First-principles data

Calculations on Pb substituting for Al in InAlTe3 (space group R3m) (1 in 7) with r2SCAN+rVV10 yield an a-axis length of 4.200 Å, a c-axis length of 29.92 Å, an average distance from the dopant site to its 6 nearest neighbors of 3.155 Å and a relative change in mean atomic volume of 4.866 %. Calculations on the neutral V_Te defect in a sheet of Cl2 Pt1 Te1 (supercell size: 32 atoms) with r2SCAN yield a calculated widest band gap in the vicinity of the Fermi level of 1.836 eV and a calculated highest occupied to lowest unoccupied eigenvalue gap of 1.836 eV.